Calculated properties

When rhombohedral NaSnCl3 (R3c) is calculated with r2SCAN meta-GGA, the highest longitudinal piezoelectric stress constant is 0.66 C m⁻², the maximum longitudinal piezoelectric strain coefficient is 50.7 pC/N, the highest longitudinal piezoelectric g constant is 559.5 mV m/N, the largest shear component of the piezoelectric tensor d_ij is 81.7 pC/N, the d_h is 66.5 pC/N and the max. k_t² is 34.8 %.
We ran r2SCAN meta-GGA on a (110) slab of tetragonal La2NiN2 (I4/mmm) (ISPIN = 1) and found that its surface formation energy is 0.87 J m-2.
We ran r2SCAN meta-GGA on monoclinic ZrSnO4 (Pc) and found that its largest eigenvalue of κ_lat (r2SCAN, phonon BTE, T = 300 K) is 8.94 W m-1 K-1.
When a (100) slab of beta-NaFeO2-type MgSiN2 is calculated with r2SCAN meta-GGA, the surface formation energy is 2.10 J m-2.
We ran r2SCAN meta-GGA on rhombohedral Ga7N6 (R3m) and found that its minimum ħω_p over polarizations is 0.00 eV, its intermediate-to-maximum principal plasma frequency ratio is 1, its solar-weighted absorptance of a planar surface is 67 %, its T_vis (daylight, 200 nm thick film) is 6 %, its −ε_1/ε_2 at 555 nm is 0.00 and its optical reflectivity at a wavelength of 555 nm is 19 %.
When monoclinic B5CN4 (C2/m) is calculated with r2SCAN meta-GGA, the enthalpy of formation is -1.00 eV/atom.
When Ca2ScPt7P3 (I-4m2) is calculated with r2SCAN meta-GGA, the bulk modulus B_0 is 162 GPa.
When a (113) slab of monoclinic Ta2W3Si10 (C2/m) is calculated with r2SCAN meta-GGA, the E_vac − E_F is 4.37 eV.
We ran r2SCAN meta-GGA on tetragonal W2Tc5Ge2 (I4mm) and found that its elastic shear modulus is 75 GPa and its Young's modulus E is 207 GPa.
We ran an independent-particle absorption spectrum (r2SCAN, shifted to HSE06's gap) on SrSb2Te8Se2 (C2221) and found that its long-wavelength birefringence in the independent-particle approximation is 0.594, its polarization anisotropy of the absorption onset is 0.04 eV, its n(0) (IPA) is 4.36, its IPA optical dielectric constant is 19.04, its theoretical maximum solar cell efficiency for a film 50 nm thick is 24.0 % and its calculated absorption onset offset E_onset − E_g is 0.14 eV.
When rhombohedral Ca2Cu3Zn14 (R-3m) is calculated with r2SCAN meta-GGA, the elastic shear modulus is 48 GPa and the Young's modulus E is 123 GPa.
We ran r2SCAN meta-GGA on hexagonal HfSe (P-6m2) and found that its elastic shear modulus is 83 GPa and its Young's modulus E is 206 GPa.